Computed values

According to hybrid DFT (HSE06), ZrSbSe in Immm has a lowest optical phonon at the zone centre (negative if imaginary) of 72.74 cm⁻¹.
According to DFT (PBEsol), CdZnSn in P63mc has a lowest optical phonon at the zone centre (negative if imaginary) of 41.98 cm⁻¹.